Crystal, Method, Absolute RPA energy difference from the rock-salt form [meV per atom]
wurtzite magnesium telluride, derived from the RPA on a second structure type (on r²SCAN's orbitals), 50